Simulation summary

Crystal  Symmetry  Method  Directionally averaged hole effective mass (harmonic mean) [m₀]
Mg1 Pb1 S1 Se1  #12  GLLB-SC  0.677
Cu1 Ga3 P2 Se2  #115  r²SCAN+rVV10  0.314